| compound | symmetry | theory | result |
|---|---|---|---|
| ZnAu₂I₄ | I4₁/a | the study of doping limits (r2SCAN+rVV10, against HSE06's band edges) | p-type pinning energy relative to the VBM -0.76 eV; n-type pinning energy below the CBM 1.84 eV |
| KLaSe₂ | R3̄m | the study of doping limits (r2SCAN, against HSE06's band edges) | p-type pinning energy relative to the VBM 0.54 eV; n-type pinning energy below the CBM -0.28 eV; larger of the doping-limit offsets EC − E_lim(n) and E_lim(p) − EV 0.54 eV |